We ran HSE06 on r2SCAN geometries on Sc_i in amorphous La2O3 (total charge +3, sample mean over the set of cells) (remark: not checked against measurements; a learned potential made the glass; a saddle is unconfirmed; a lower path may be missing; the glass settles at the lowest site, which raises the barrier) and found that its barrier to diffuse 10 Å from its lowest-energy site is 8.46 eV. We ran r2SCAN+rVV10 on r2SCAN geometries on an extra Ge atom in OSG (SiCOH) with a methyl group on every Si (total charge 0, sample mean over the set of cells) (remark: not checked against measurements; the glass is a bond-switching model; a lower path may be missing) and found that its barrier to diffuse 10 Å from its lowest-energy site is 2.77 eV. When Ag_i in amorphous HfO2 (total charge +1, sample mean over the set of cells) is calculated with r2SCAN (remark: not checked against measurements; a learned potential made the glass; a lower path may be missing; the glass settles at the lowest site, which raises the barrier), the barrier to diffuse 10 Å from its lowest-energy site is 2.74 eV. When an extra Ru atom in amorphous Y2Si2O7 (charge +2, mean over cells) is calculated with r2SCAN (remark: not checked against measurements; a learned potential made the glass; a lower path may be missing), the barrier to diffuse 10 Å from its lowest-energy site is 2.89 eV.